DFT results

crystal  system  method  remark  reaction barrier referenced to the separately adsorbed reactants [eV]
the reaction Co(iPr-amd)2* + H* → Co(iPr-amd)* + HiPr-amd* on Si-terminated CoSi2(111)  HiPr-amd: N,N'-diisopropylacetamidine, iPr-amd: N,N'-diisopropylacetamidinate  rev-vdW-DF2  this method missed its lab check; the path may rise further; the barrier may be far too high, as the path may not begin at the reactant's lowest pose; only an estimate, as no saddle converged  1.34
surface reaction WCl6* + Zn* ⟶ WCl5* + ZnCl* on the W(110) slab  -  r²SCAN+rVV10//rev-vdW-DF2  the same calculation in rev-vdW-DF2 missed its lab check; only an estimate, as no saddle converged  0.08
the reaction IrF* + H* → Ir* + HF* on Ir(211)  -  RPBE//rev-vdW-DF2  the saddle is only one stage's, and another may be higher; DFT didn't follow the whole path  1.44
reaction Ru(acac)2(CO)2* + H* → Ru(acac)(CO)2* + Hacac* on Ru(0001)  Hacac: acetylacetone (enol), acac: acetylacetonate  RPBE//rev-vdW-DF2  a lower path, on which other bonds change too, may exist; only an estimate, as no saddle converged  0.88
reaction Hf(N(CH3)2)(NH2)* + H* → Hf(NH2)* + HN(CH3)2* on Hf/N-terminated HfN(100)  -  RPBE//rev-vdW-DF2  the program warned about an electronic state; the saddle is only one stage's, and another may be higher; DFT didn't follow the whole path  2.43
reaction Mo(N(CH3)2)2* + H* → Mo(N(CH3)2)* + HN(CH3)2* on Mo(321)  -  RPBE//rev-vdW-DF2  the saddle is only one stage's, and another may be higher; DFT didn't follow the whole path  1.52
the reaction TiF4* + H* → TiF3* + HF* on Al-terminated γ-TiAl(110)  -  RPBE//rev-vdW-DF2  -  2.49
reaction AlH(CH3)2* + ScCl3* → AlH(CH3)2Cl* + ScCl2* on the Al/Sc-terminated Al3Sc(111) surface  -  rev-vdW-DF2  this method missed its lab check; the saddle has no imaginary mode on a rigid slab  1.17